We ran the study of a defect in DD-RSH-CAM (with r2SCAN+rVV10's lattice and size correction) on the point defect O_i in Ga2GeI8 (space group #12) and found that its defect acceptor level above the VBM (DD-RSH-CAM) is 1.56 eV and its deepest defect level from the nearest band edge (DD-RSH-CAM) is 1.56 eV.

We ran the study of a defect in DD-RSH-CAM (on r2SCAN's structures) on the point defect Mg_Al in MgAl2O4 spinel (space group #227) and found that its defect acceptor level above the VBM (DD-RSH-CAM) is 2.40 eV and its deepest defect level from the nearest band edge (DD-RSH-CAM) is 2.40 eV.

We ran the study of a defect in DD-RSH-CAM (on r2SCAN+rVV10's structures) on the point defect O_i in ordered AlSb0.5As0.5 (space group #115) and found that its defect acceptor level above the VBM (DD-RSH-CAM) is 0.78 eV and its deepest defect level from the nearest band edge (DD-RSH-CAM) is 0.64 eV.

We ran the study of a defect in DD-RSH-CAM (with r2SCAN's lattice and size correction) on the point defect S_i in Ba3Sr4O7 (space group #71) and found that its defect acceptor level above the VBM (DD-RSH-CAM) is 3.75 eV and its deepest defect level from the nearest band edge (DD-RSH-CAM) is 1.57 eV.

When the point defect Ag_S in Ag2HgSnTe3S (space group #8) is calculated with a hydrogen-like model (on r2SCAN+rVV10's band mass) (remark: a hydrogen-like estimate), the defect acceptor level above the VBM (DD-RSH-CAM) is 0.03 eV and the deepest defect level from the nearest band edge (DD-RSH-CAM) is 0.03 eV.

When the point defect H_i in antifluorite Na2S (space group #225) is calculated with the study of a defect in DD-RSH-CAM (with r2SCAN+rVV10's lattice and size correction), the defect acceptor level above the VBM (DD-RSH-CAM) is 3.42 eV, the deepest defect level from the nearest band edge (DD-RSH-CAM) is 1.57 eV, the Hi donor transition level below the CBM, calculated with DD-RSH-CAM is 1.57 eV and the DD-RSH-CAM defect formation energy of the +1 hydrogen interstitial at the valence band edge (relative to gaseous H2) is -1.33 eV.

We ran the study of a defect in DD-RSH-CAM (with r2SCAN+rVV10's lattice and size correction) on the point defect H_i in InSeS (space group #14) and found that its defect acceptor level above the VBM (DD-RSH-CAM) is 1.27 eV, its deepest defect level from the nearest band edge (DD-RSH-CAM) is 1.21 eV, its Hi donor transition level below the CBM, calculated with DD-RSH-CAM is 1.21 eV and its DD-RSH-CAM defect formation energy of the +1 hydrogen interstitial at the valence band edge (relative to gaseous H2) is -0.40 eV.

We ran the study of a defect in DD-RSH-CAM (on r2SCAN+rVV10's structures) on the point defect H_i in LiCaN (space group #62) and found that its defect acceptor level above the VBM (DD-RSH-CAM) is 2.40 eV, its deepest defect level from the nearest band edge (DD-RSH-CAM) is 0.52 eV and its Hi donor transition level below the CBM, calculated with DD-RSH-CAM is 0.52 eV.

When the point defect H_i in K2HgO2 (space group #139) is calculated with the study of a defect in DD-RSH-CAM (on r2SCAN's structures), the defect acceptor level above the VBM (DD-RSH-CAM) is 4.12 eV, the deepest defect level from the nearest band edge (DD-RSH-CAM) is 1.63 eV and the Hi donor transition level below the CBM, calculated with DD-RSH-CAM is 1.63 eV.

We ran the study of a defect in DD-RSH-CAM (with r2SCAN's lattice and size correction) on the point defect Ag_i in B4C (space group #8) and found that its defect acceptor level above the VBM (DD-RSH-CAM) is 2.83 eV.

We ran the study of a defect in DD-RSH-CAM (with r2SCAN+rVV10's lattice and size correction) on interstitial H in N6S5 (space group C2/c) and found that its defect acceptor level above the VBM (DD-RSH-CAM) is 3.71 eV, its deepest defect level from the nearest band edge (DD-RSH-CAM) is 2.18 eV, its Hi donor transition level below the CBM, calculated with DD-RSH-CAM is 2.18 eV and its DD-RSH-CAM defect formation energy of the +1 hydrogen interstitial at the valence band edge (relative to gaseous H2) is -2.19 eV.

When Na on Sr's site in SrAl4O7 (space group C2/c) is calculated with the study of a defect in DD-RSH-CAM (with r2SCAN's lattice and size correction), the defect acceptor level above the VBM (DD-RSH-CAM) is 2.67 eV and the deepest defect level from the nearest band edge (DD-RSH-CAM) is 2.67 eV.